Calculated properties

crystal & symmetry & theory & result \\
\hline
SrTeO3 & R-3 & HSE06 & calculated direct gap E$_g$^dir 5.09 eV; bandgap calculated with spin–orbit coupling (SOC) 4.70 eV; calculated minimum direct band gap with spin-orbit coupling 5.08 eV \\
Al$_2$Ca$_3$P$_4$ & No. 58 & r2SCAN & splitting of the top two valence bands 0.07 eV \\
BaMgPdGa2 & Imm2 & r2SCAN & imaginary part of the interband dielectric function at 0.5 eV 39; imaginary part of the interband dielectric function at 0.75 eV 39; imaginary part of the interband dielectric function at 1 eV 38; imaginary part of the interband dielectric function at 1.25 eV 30; imaginary part of the interband dielectric function at 1.5 eV 24; imaginary part of the interband dielectric function at 2 eV 25 \\
BaYTe2 & R3m & r²SCAN+rVV10 & Drude plasma frequency 3.05 eV; root-mean-square Fermi velocity 4.34 ×10⁵ m/s; resistivity–mean free path product (ρλ) 24.5 ×10⁻¹⁶ Ω m²; ħω_p,min 2.21 eV; maximum plasma frequency 3.39 eV; product of resistivity and electron mean free path along the most favourable axis 20.4 ×10⁻¹⁶ Ω m² \\